With DD-PBE0 on HSE06 geometries, we obtain for the fluorine–fluorine complex (F_O–F_O) in quartz (SiO2) (P3221) (defect charge -1, electron spin 1/2, point symmetry ~C1) (remark: this charge is never the stable one) a total fluorine spin population of 0.03 electrons, a total oxygen spin population of 0.27 electrons and a total silicon spin population of 0.70 electrons.

With r2SCAN+rVV10, we obtain for a slab model of the orthorhombic Pbcn HfO2 (100) surface (free-standing, 6 cation layers) (indexed with a = 4.9 Å, b = 5.7 Å, c = 5.2 Å, no adsorbates) (remark: not checked against measurements) a surface stress f along the 5.20 Å cell axis (f > 0 for tension) of -3.98 N/m, a surface stress f_⊥ (perpendicular to the 5.20 Å cell edge, positive for tension) of -0.75 N/m and a shear surface stress abs(f_12) (axis 1 along the 5.20 Å lattice vector) of 0.00 N/m.

Calculations on gold at the gallium position in monoclinic InGaZnO4 (P2/m) (ordered cation arrangement, net magnetization 0 μB (q = 0), 1 μB (q = -1)) with HISS (remark: such barriers missed their lab check, and real ones can be far lower) yield an electron capture barrier E_b (classical, CCD, initial charge state q = 0) of 0.04 eV, an E_b (Marcus), electron capture, q = 0 of 0.03 eV, a classical h⁺ capture barrier (CCD curve crossing, q_initial = -1) of 0.81 eV and a Marcus-theory energy barrier to hole capture, initial charge -1 of 0.42 eV.

With rev-vdW-DF2, we obtain for the reaction Ru(Me-amd)* → Ru* + Me-amd* on Ru(10-11) (Me-amd: N,N'-dimethylacetamidinate) (remark: this method missed its lab check) an intrinsic activation energy of the surface step, from the adsorbed reactant of 0.44 eV.

With DFT-HSE06, we obtain for iron at the silicon position in beta-Si3N4 (charge 0, spin 2, about Cs symmetry, nucleus: N with 2 Si at 1.73 to 1.74 Å and 1 Fe at 1.81 Å, 1.81 Å from the atom with the most spin) (remark: the ground state is unsure; the sign means little, as η is near 1) a quadrupolar coupling constant C_Q for nitrogen-14 of 3.12 MHz and an electric field gradient asymmetry parameter of 0.99.

With r2SCAN+rVV10, we obtain for NH3 on the 2×1 reconstructed Si(100) surface terminated by one Cl per dimer atom (non-dissociative adsorption, θ = 0.85 nm⁻²) a surface preparation energy (distortion to the adsorption geometry) of 0.48 eV, an adsorbate distortion energy of 0.00 eV, an adsorbate-surface interaction energy E_int at the adsorbed geometry of -0.73 eV, a dispersion component of the adsorption energy from the nonlocal correlation functional of -0.20 eV, a change in zero-point energy upon adsorption of 0.13 eV and a highest adsorbate harmonic frequency of 3499 cm-1.

With r2SCAN+rVV10, we obtain for a slab model of the orthorhombic Pca21 ZrO2 (011) surface (free-standing, 8 cation layers) (c-axis polarization, 1×2 surface periodicity, positive face gaining and negative face losing 1 O²⁻ per 76 Å²) (remark: not checked against measurements) a surface stress f along the 5.27 Å cell axis (f > 0 for tension) of -0.52 N/m, a surface stress f_⊥ (perpendicular to the 5.27 Å cell edge, positive for tension) of 5.10 N/m and a shear surface stress abs(f_12) (axis 1 along the 5.27 Å lattice vector) of 0.26 N/m.

Calculations on Sn on Mo's site at the coherent twin boundary on (112) in cubic Mo (Im-3m) with PBEsol on r2SCAN geometries (remark: not checked against measurements) yield a ΔE_seg (site adjacent to the fault plane, nearest position, negative = segregation favored) of -0.206 eV.

With PBE0-D3(BJ)//ωB97X-D3(BJ), we obtain for the appearance of Ti⁺ from gas-phase TiCl under electron impact (co-products: Cl + 2 e⁻) (remark: not checked against measurements) a thermodynamic energy threshold E_thr at 0 K of 11.12 eV.

With PBEsol + Boltzmann transport, we obtain for trigonal Ta2N (P-3m1) (remark: the same calculation in r2SCAN missed its lab check) a phonon-limited electron mean free path at 295 K along the a axis, calculated as ρλ divided by the phonon-limited resistivity of 6.75 nm, an electron mean free path λ along c at 295 K, from the ρλ product and the phonon-limited resistivity of 7.66 nm, a λ_e along a (current-weighted, T = 295 K) of 7.19 nm and a current-weighted average electronic mean free path in the c direction at 295 K of 7.94 nm.